| formula | space group | theory | density of states within about 0.2 eV of the Fermi level [states/eV per atom] |
|---|---|---|---|
| CaScCu2Pb2 | P-3m1, trigonal | GGA-PBEsol | 0.486 |